We ran r2SCAN+U on PbInCrF6 [P-31c, No. 163] and found that its magnetisation μ0M is 0.24 T.